DFT results

Crystal, Space group, System, Functional, Remark, Result, observed
Sr2MnO2F2, "I4/mmm, No. 139", on the lattice of Sr2CuO2F2, HSE, "doubtful: the cells may be in different spin or electronic states, so their differences needn't come from the stated change", theoretical band gap 0.00 eV, -
LiNiBr4, "I-4, No. 82", -, GGA-PBEsol, not the ground state, elastic constant C33 11.93 GPa; elastic constant C44 5.16 GPa; largest spin moment on one atom 1.548 μB; Poisson's ratio (Hill average) 0.300; longitudinal speed of sound in a polycrystal 1.802 km/s; transverse speed of sound in a polycrystal 0.963 km/s, -
Mn2B, I4/mcm, "+2% biaxial strain in the (100) plane, other dimensions held", HSE, -, theoretical band gap 0.00 eV, "unstrained Mn2B (phase not stated): band gap = 0 eV (a metal, no gap)"
NbO, Pm-3m, -, MS2, -, theoretical band gap 0.00 eV, "band gap = 0 eV (NaCl type, a metal, no gap)"
gamma-Ge3N4, Fd-3m, -, GGA-PBEsol, -, energy of formation -0.11 eV per atom, Ge3N4 (phase not stated): formation enthalpy = -15.7 kcal/mol (298 K)
C15 LaMg2, Fd-3m, -, r²SCAN, -, density 3.664 g/cm³; mean distance to the nearest neighbour 3.288 Å; lattice constant a 8.793 Å; mean distance from the Mg site to its 6 nearest neighbours 3.109 Å, "density = 3.677 g/cm³, a = 8.801 Å (Cu2Mg type)"
LaInSi2, "P-3m1, No. 164", -1.5% biaxial strain in the (11-20) plane, GGA-PBEsol, -, "density of states within about 0.2 eV of the Fermi level 0.301 states/eV per atom; energy relative to the unstrained cell 4.120 meV/atom; mean in-plane stress, positive in tension -1.943 GPa", -
AuCuGa2Te4, I-42m, -, GGA-PBEsol, -, shear modulus (Hill average) 21.24 GPa; Young's modulus (Hill average) 56.46 GPa; elastic constant C11 73.48 GPa; elastic constant C12 44.75 GPa; elastic constant C13 46.46 GPa; elastic constant C33 72.37 GPa, -